Crystal & System & Functional & Remark & Result \\
\hline
Si(100)-(2×1), with one H on each dimer atom & band of the antisymmetric C-H stretch of CH2 bonded to two C (mixed with the antisymmetric C-H stretch of CH2 bonded to C and Si; one mode per cell) at the reacting site after the step Si-H* + Si(nPr)(OMe)3 → Si-Si(nPr)(OMe)2* + MeOH, 1.2 nm² cell & rev-vdW-DF2 & the product may have lower forms & harmonic frequency ω 2939 cm^-1 \\
amorphous SiO2 with 4.1 OH per nm² & band of the umbrella of CH3 bonded to Si (2 modes per cell) at the reacting site after the step O-H* + O-SiMe2(NMe2)* → (O)2SiMe2* + HNMe2 (earlier: SiMe2(NMe2)2 binds at O-H and loses NMe2 as HNMe2), 1.5 nm² cell & GGA-PBEsol & such values missed their lab check in r2SCAN+rVV10; one small patch, and a learned potential made the glass; the product may have lower forms & harmonic vibrational frequency (intensity-weighted average) 1218 cm^-1 \\